First-principles data

Formula  Symmetry  Functional  Remark  ΔHf [eV atom⁻¹]
monoclinic Y6CP2S3  C2/m, monoclinic  SG4  -  -1.7
monoclinic GeF4  C2/c, monoclinic  r²SCAN  doubtful: it includes the strain energy of another functional's geometry  -2.5